- Cd5SeTe4 [I-4], +4.5% uniaxial strain along [110]: PET-OMat-S+D3(BJ) (machine-learned potential) mean atomic volume 33.7 Å³/atom